Compound & Symmetry & Case & Theory & Electronic DOS in a window of about ±0.2 eV centered on the Fermi energy [states/eV per atom] \\
\hline
(110) YZn$_4$Ga$_2$ surface & Cmmm & film 11.6 angstroms in thickness & DFT (r2SCAN) & 0.332 \\